First-principles data

According to PET-OMat-S (machine-learned potential), the (0 0 1) surface of platinum digermanide (PtGe₂) [Pnnm, no. 58] (thickness t = 7.3 Å) has a surface energy of 0.92 J/m2.
According to DFT (PBE), the (101̄0) ZrVC₂ surface [R3̄m, no. 166] (thickness t = 4.5 Å) (remark: doubtful: it includes the strain energy of another functional's geometry) has a surface energy of 3.47 J/m2.